Computed values

According to r2SCAN, xenotime-type ScAsO4 has a bulk modulus of 162 GPa. According to r²SCAN+rVV10 with HSE06 band edges, AlInAs2(100) (P-4m2) [zincblende (110)] on top of InSe(0001) (P6_3/mmc) has a ΔEv (AlInAs2 relative to InSe) of 0.470 eV and a ΔEc (AlInAs2 relative to InSe) of 0.746 eV. At the HSE06+SOC level, the InAlAs (93.75% In)/Zn0.1875Cd0.5Mg0.3125Se heterojunction grown on ZnSe0.25Te0.75(110) shows a ΔEv (In0.9375Al0.0625As relative to Zn0.1875Cd0.5Mg0.3125Se) of 1.20 eV, a theoretical bandgap of In0.9375Al0.0625As of 0.477 eV and a theoretical bandgap of Zn0.1875Cd0.5Mg0.3125Se of 2.10 eV. At the derived from HSE06 and from an estimate of the branch point (r²SCAN) level, CdIn2GeN4 [I-42m] shows an EBP − E_CBM (shifted) of 0.639 eV. At the r2SCAN level, Ti3Al on amorphous ZrO2 (remark: a learned potential made the glass) shows an electrode work function (WF) after interface cleavage of 3.58 eV and a W_sep (unrelaxed) of 4.19 J/m2. At the r²SCAN+rVV10 level, Mg2Ge(110) (Fm-3m) with a FePd(100) (P4/mmm) overlayer, lattice match 2 shows a shortest nearest-neighbour distance across the interface of 2.62 angstrom and an interface dipole Δ of 0.582 eV. According to r²SCAN+rVV10, Cd(0001) on Sc2Si2O7(111) (thortveitite structure) has an interfacial separation of 2.58 angstrom. At the r²SCAN+rVV10 level, Si3N4(0001) (P6_3/m) with an Ar(111) (Fm-3m) overlayer shows a work of separation per unit area of 0.146 J/m2, a shortest nearest-neighbour distance across the interface of 3.45 angstrom and an interface dipole Δ of -0.172 eV. According to r²SCAN+rVV10, Cmcm NbB(001) on Cmcm La3TaO7(001), fit 2 has a shortest nearest-neighbour distance across the interface of 2.02 angstrom and an interface dipole Δ of 0.185 eV. According to r²SCAN+rVV10, AlNbO4(20-1) (C2/m) with a Pt2Si(101) (I4/mmm) overlayer, lattice match 3 has a shortest nearest-neighbour distance across the interface of 2.20 angstrom and an interface dipole Δ of 0.443 eV. At the r²SCAN+rVV10 level, Sb(0001) on TiO2(110) (brookite structure) (remark: this method failed a lab check: a work of adhesion's change between two substrates) shows an interface separation energy of 0.340 J/m2, a work of adhesion (lesser of the work of separation and twice the metal surface energy) of 0.338 J/m2 and a wetting angle of 82.8 deg. According to r²SCAN+rVV10, HfSiO4(100) (I4_1/amd) with a La2O3(0001) (P-3m1) overlayer has a work of separation per unit area of 1.93 J/m2, a shortest nearest-neighbour distance across the interface of 2.00 angstrom and an interface dipole Δ of -1.54 eV. According to r²SCAN+rVV10 with HSE06 band edges, Nb3B4(101) (Immm)/In2O3(110) (Ia-3) (remark: this method failed a lab check: a barrier's change between two metals on one substrate) has an electron Schottky barrier of -0.239 eV and a hole Schottky barrier of 2.84 eV. At the r²SCAN+rVV10 level, MoSe2(0001) (P6_3/mmc) with a Ba3Nb2O8(0001) (R-3m) overlayer shows a work of separation per unit area of 0.326 J/m2, a shortest nearest-neighbour distance across the interface of 3.59 angstrom and an interface dipole Δ of -0.491 eV. At the a dielectric-dependent hybrid+SOC level, LaAlO3/SrGeO3 on LSAT(001) shows a ΔEv (LaAlO3 relative to SrGeO3) of 0.0871 eV, a theoretical bandgap of LaAlO3 of 5.45 eV and a theoretical bandgap of SrGeO3 of 2.34 eV. According to r²SCAN+rVV10 with HSE06 band edges, F-43m AlAs(110) on Cm AlGa3N4(010) [wurtzite (11-20)] has a ΔEv (AlAs relative to AlGa3N4) of 1.08 eV and a ΔEc (AlAs relative to AlGa3N4) of -0.676 eV.